Computed values

r2SCAN predicts that Re diffusion along the Σ5 (310)[001] symmetric tilt grain boundary in fcc Rh (remark: this method missed its lab check) has an energy of the substitutional Re above the most stable state of Re there of 0.00 eV, an energy of the pair of substitutional Re and a vacancy on Rh sites above the most stable state of Re there of 1.50 eV and an energy of the Re interstitial or interstitialcy above the most stable state of Re there of 1.17 eV.